Calculated properties

r²SCAN run on Ba2HfNbTe6 (P21/c, #14) finished: mean atomic volume = 33.2 Å³/atom
r2SCAN+rVV10 run on ScInSe3 (F222, #22) finished: mean atomic volume = 24.9 Å³/atom